Computed values

harmonic transition-state theory on optB88-vdW//rev-vdW-DF2 run on reaction AlH(CH3)2* + CuI* → AlH(CH3)2I* + Cu* on the Al-terminated θ-CuAl2(001) surface (remark: the same calculation in rev-vdW-DF2 missed its lab check on barriers; the surface itself rearranges) finished: log10 of the forward rate constant in s⁻¹ at 200 °C, per site at unit coverages = 5.6, log10 of the forward rate constant in s⁻¹ at 300 °C, per site at unit coverages = 6.7, log10 of the forward rate constant in s⁻¹ at 400 °C, per site at unit coverages = 7.4, log10(k_rev/s⁻¹) at 300 °C, per site at unit coverages = 8.6
harmonic transition-state theory on r2SCAN+rVV10//rev-vdW-DF2 run on reaction Mo(PhEt)2* + O* → Mo(cyclo[C(CHCH3)CHCHCHCHCH])(PhEt)* + OH* on Mo(321), PhEt: ethylbenzene (remark: the same calculation in rev-vdW-DF2 missed its lab check on barriers; the barrier may be too low, as DFT didn't follow the whole path) finished: log10 of the forward rate constant in s⁻¹ at 200 °C, per site at unit coverages = -1.4, log10 of the forward rate constant in s⁻¹ at 300 °C, per site at unit coverages = 1.1, log10 of the forward rate constant in s⁻¹ at 400 °C, per site at unit coverages = 2.8
harmonic transition-state theory on optB88-vdW//rev-vdW-DF2 run on *Rh(CH3)(CO)2 + *H → *Rh(CO)2 + *CH4 on Rh(211) (remark: the same calculation in rev-vdW-DF2 missed its lab check on barriers) finished: log10 of the forward rate constant in s⁻¹ at 200 °C, per site at unit coverages = 5.5, log10 of the forward rate constant in s⁻¹ at 300 °C, per site at unit coverages = 6.9, log10 of the forward rate constant in s⁻¹ at 400 °C, per site at unit coverages = 7.8, log10(k_rev/s⁻¹) at 300 °C, per site at unit coverages = 5.8
harmonic transition-state theory on r2SCAN+rVV10//rev-vdW-DF2 run on the reaction Si(CH3)(N(C(CH3)(NCH(CH3)2))(CH(CH3)2))* → iPr-amd* + SiCH3* on Cu(111), iPr-amd: N,N'-diisopropylacetamidinate (remark: the same calculation in rev-vdW-DF2 missed its lab check on barriers) finished: log10(kf/s⁻¹) at 200 °C = 7.8, log10(kf/s⁻¹) at 300 °C = 8.6, log10(kf/s⁻¹) at 400 °C = 9.1, log10(k_rev/s⁻¹) at 300 °C, per site at unit coverages = 8.3